Simulation summary

With DFT-PBEsol, we obtain for a Zn_Ru center in Ru (Fm-3m, no. 225) (1 out of 27) a lattice constant a of 3.770 Å, a mean distance from the doped site to its 12 nearest neighbours of 2.709 Å and a change in volume per atom of 0.120 %.